The band of the antisymmetric deformation of GeH3 bonded to Si (2 modes per cell) at the reacting site after the step GeH4(g) → GeH3* + H* (at two neighbouring top atoms (bare Si and bare Si)) on Si(111) covered with hydrogen except at the reacting site (A_cell = 1.2 nm²) was studied in PBEsol (remark: the product may have lower forms), where its intensity-weighted average harmonic wavenumber equals 841 1/cm.